Calculated properties

## zinc-blende GaP in F-43m, O on P's site next to Si on Ga's site, charge +1, spin 1/2, about Cs symmetry, nucleus: P with 4 Ga at 2.33 to 2.38 Å, 2.33 Å from the atom with the most spin, mean of 2 alike
r2SCAN on HSE06 geometries results
remark: this charge is never the stable one; the isotropic part lacks core polarization
A_iso(³¹P): 37.8 MHz
anisotropic part of the ³¹P hyperfine tensor, (A∥ − a_iso)/2: 9.67 MHz

## Ga2O3 (amorphous), O atom (bonded to 3 Ga; 3.10 Å from the defect) at an O vacancy (charge 0; the missing O was bonded to 3 Ga; nearest metals Ga at 1.6 Å, Ga at 1.8 Å, Ga at 2.1 Å, Ga at 3.1 Å and Ga at 3.3 Å)
HSE06 on r2SCAN geometries results
remark: such values missed their lab check; a learned potential made the glass
¹⁷O quadrupolar coupling constant C_Q: 4.58 MHz